First-principles data

Ca4RuO6 (R-3c) (-2.4% axial strain in the [0001] direction) was studied in MACE-MPA-0 (machine-learned potential), where its energy relative to the unstrained cell equals 4.814 meV/atom and its uniaxial stress, positive in tension equals -4.961 GPa. Within Buckingham (force field), anatase (titanium dioxide) (-1% isotropic strain within the (001) plane) is found to have an energy relative to the unstrained cell of 3.091 meV/atom and a mean in-plane stress, positive in tension of -4.408 GPa. Nb4V2Mo3 (P-3m1) (+2% biaxial strain in the (0001) plane, other dimensions held) was studied in SevenNet-l3i5 (machine-learned potential), where its energy relative to the unstrained cell equals 15.86 meV/atom and its mean in-plane stress, positive in tension equals 7.367 GPa. Within PBEsol, Wadsley–Roth Nb12WO33 (-0.5% isotropic strain within the (100) plane) is found to have an energy relative to the unstrained cell of 0.729 meV/atom and a mean in-plane stress, positive in tension of -1.272 GPa. Within PBEsol, wolframite-type gallium tantalate (+2% isotropic strain within the (001) plane) is found to have an energy relative to the unstrained cell of 9.028 meV/atom and a mean in-plane stress, positive in tension of 6.585 GPa. Within PET-OMat-S (machine-learned potential), Co4Ag3 (R-3m) (+1.5% axial strain in the [11-20] direction) is found to have an energy relative to the unstrained cell of 1.261 meV/atom and a uniaxial stress, positive in tension of 1.815 GPa. 51R-silicon carbide (+1.2% axial strain in the [0001] direction) was studied in r2SCAN, where its energy relative to the unstrained cell equals 2.559 meV/atom and its uniaxial stress, positive in tension equals 6.677 GPa. Within vdW-DF2, In8Al2P8BiSb (Pm) (+2% biaxial strain in the (010) plane) is found to have an energy relative to the unstrained cell of 6.721 meV/atom and a mean in-plane stress, positive in tension of 1.785 GPa.